With rev-vdW-DF2//r2SCAN+rVV10, we obtain for 4H-SiC(000-1) with a full H monolayer on the surface C atoms, after 1.0 nm⁻² of the H have been replaced by F (0.98 nm² cell) (remark: on the hexagonally stacked one of this polytype's two terraces; r2SCAN+rVV10 missed its lab check on level shifts) a change in vacuum level on surface modification, aligned to the potential in the slab interior of 0.40 eV.